Q: What does PW6B95-D3(BJ)//ωB97X-D3(BJ) give for the reactant complex of the gas-phase abstraction Rh(EtCp)(chd) + H → Rh(cyclo[C(CH2CH2)CHCHCHCH])(chd) + H2 (doublet; chd: 1,3-cyclohexadiene) (remark: not checked against measurements)?
A: The enthalpy at 298 K relative to the separated reactants is -107.7 kJ/mol.